LC-ωPBE-D3(BJ)/SMD//B3LYP-D4 predicts that the hydrolysis of the Si-Si bond in SiH2(SiH3)-SiH3 (a cluster model of silicon) in aqueous solution (in pure water, 6 extra waters treated explicitly, associative pathway other than the most favorable one found) (remark: this method missed its lab check) has a Gibbs energy barrier at 25 °C (largest rise from the reactants or any minimum reached first) of 128.5 kJ/mol. ωB97M-V/SMD//B3LYP-D4 predicts that the aqueous cleavage of the Si-N bond of SiF3-NHSiH3 (a cluster model of silicon nitride) by water (6 further explicit waters, in pure water, associative path) (remark: this method missed its lab check; rough, as its top isn't a saddle; ωB97M-V's Si-N barriers are far below those from measured etch rates) has a Gibbs energy barrier at 25 °C (largest rise from the reactants or any minimum reached first) of 25.8 kJ/mol and a log10 of the Eyring rate per bond in s⁻¹ (25 °C, in pure water) of 8.3. LC-ωPBE-D3(BJ)/SMD//B3LYP-D4 predicts that the aqueous cleavage of the Si-Cl bond of Si(SiH3)3-Cl (a cluster model of silicon after a halogen's etch) by water (helped by F⁻) (extra explicit H2O: 3, etchant: 1 mol/L, pathway: direct, no adduct) (remark: this method missed its lab check; another of the molecules may react from a side branch more easily; rough, as its top isn't a saddle) has a Gibbs energy barrier at 25 °C (largest rise from the reactants or any minimum reached first) of 40.7 kJ/mol and a log10 of the Eyring rate per bond in s⁻¹ (25 °C, 1 mol/L of etchant) of 5.7. LC-ωPBE-D3(BJ)/SMD//B3LYP-D4 predicts that the aqueous cleavage of the Si-Si bond of SiHF2-SiH3 (a cluster model of silicon) by water (helped by H3PO4) (3 further explicit waters, etchant at 1 mol/L, an alternative to the lowest path found, associative path) (remark: this method missed its lab check) has a Gibbs energy barrier at 25 °C (largest rise from the reactants or any minimum reached first) of 118.1 kJ/mol. ωB97M-V/C-PCM//B3LYP-D4 predicts that the aqueous cleavage of the Si-C bond of SiF3-CF3 (a cluster model of a low-k film, as made or after a plasma) by HF2⁻ (3 further explicit waters, etchant at 1 mol/L, an alternative to the lowest path found, associative path) (remark: this method missed its lab check; rough, as a constrained structure stands in for a saddle) has a Gibbs energy barrier at 25 °C (largest rise from the reactants or any minimum reached first) of 116.7 kJ/mol. ωB97M-V/C-PCM//B3LYP-D4 gives water-induced Sc–O bond scission in aqueous Sc(OH)F(H2O)-OSc(OH)2(H2O) (a molecular model of Sc2O3) (model with 3 extra explicit waters, bond hydrolysis in pure water) (remark: this method missed its lab check; the metal has fewer neighbors than in many solids, so may react far more easily than its film; the metal may hold too few waters; ωB97M-V's barriers on metals are below measured ones; forms with a further bridge, which can be much lower, were left out) a Gibbs energy barrier at 25 °C (largest rise from the reactants or any minimum reached first) of 41.6 kJ/mol and a log10 of the Eyring rate per bond in s⁻¹ (25 °C, in pure water) of 5.5. r²SCAN-D4/SMD//B3LYP-D4 predicts that the reaction of the F⁻ anion with the silicon nitride model compound SiF3-N(SiH3)2 to break the Si–N bond under aqueous conditions (+1 explicit H₂O, etchant 1 mol/L, alternative associative pathway (not the lowest-barrier one found)) (remark: this method missed its lab check; rough, as a constrained structure stands in for a saddle; with so few waters the barrier may be far off; ωB97M-V's Si-N barriers are far below those from measured etch rates) has a Gibbs energy barrier at 25 °C (largest rise from the reactants or any minimum reached first) of 67.4 kJ/mol. LC-ωPBE-D3(BJ)/SMD//B3LYP-D4 gives the aqueous cleavage of the Si-Si bond of Si(OH)2-Si on an edge of a ten-atom silicon cage capped with H, as on a (100) face (a cluster model of silicon), by water (helped by H3PO4) (3 extra explicit H2O, [etchant] = 1 M, associative alternative to the lowest pathway found) (remark: this method missed its lab check) a Gibbs energy barrier at 25 °C (largest rise from the reactants or any minimum reached first) of 100.0 kJ/mol. LC-ωPBE-D3(BJ)/SMD//B3LYP-D4 gives the aqueous oxidation of the Si-Ge bond of SiH2-Ge on an edge of a ten-atom cage cut from silicon and capped with H, as on a (100) face, with Si elsewhere (a cluster model of SiGe) by H2O2 (reactants plus 3 explicit H2O, etchant conc. 1 M, multistep oxidative route) (remark: this method missed its lab check; ωB97M-V's barriers for Ge and SiGe are far above those from measured etch rates) a Gibbs energy barrier at 25 °C (largest rise from the reactants or any minimum reached first) of 130.1 kJ/mol and a log10 of the Eyring rate per bond in s⁻¹ (25 °C, 1 mol/L of etchant) of -10.0. DLPNO-CCSD(T)/CBS//B3LYP-D4 plus ωB97M-V/SMD solvation predicts that aqueous Ge-Si scission with OH⁻ as the etching species (Ge(SiH3)(OH)2-SiH3 cluster for SiGe) (1 extra explicit H2O, 1 M etchant, associative mechanism) (remark: this method missed its lab check; with so few waters the barrier may be far off; ωB97M-V's barriers for Ge and SiGe are far above those from measured etch rates) has a Gibbs energy barrier at 25 °C (largest rise from the reactants or any minimum reached first) of 71.0 kJ/mol and a log10 of the Eyring rate per bond in s⁻¹ (25 °C, 1 mol/L of etchant) of 0.3. ωB97M-V/SMD//B3LYP-D4 gives the Si–N scission of a water-solvated silicon nitride cluster (Si(NHSiH3)(NH2)2-NH2) by H3PO4 in combination with the H3O⁺ cation (with 3 extra waters treated explicitly, 1 mol L⁻¹ preassembled etchant, via an associative path other than the lowest path identified) (remark: this method missed its lab check; ωB97M-V's Si-N barriers are far below those from measured etch rates) a Gibbs energy barrier at 25 °C (largest rise from the reactants or any minimum reached first) of 39.4 kJ/mol. r²SCAN-D4/SMD//B3LYP-D4 gives the aqueous AlCl2(H2O)-OAl(OH)2(H2O) + H3PO4 reaction (Al–O cleavage, Al2O3 cluster model) (explicit solvation by 3 further H2O, 1 mol dm⁻³ etchant, mechanism in which the metal first coordinates the new ligand) (remark: this method missed its lab check; the metal has fewer neighbors than in many solids, so may react far more easily than its film; the metal may hold too few waters; ωB97M-V's barriers on metals are below measured ones; forms with a further bridge, which can be much lower, were left out) a Gibbs energy barrier at 25 °C (largest rise from the reactants or any minimum reached first) of 31.9 kJ/mol and a log10 of the Eyring rate per bond in s⁻¹ (25 °C, 1 mol/L of etchant) of 7.2.